First-principles data

Task: estimate the r2SCAN+U result for MnAuO3 (P2_1/m).
Answer: rms displacement along one axis at 0 K (Mn) 0.038 Å, rms displacement along one axis at 0 K (Au) 0.028 Å and rms displacement along one axis at 0 K (O) 0.055 Å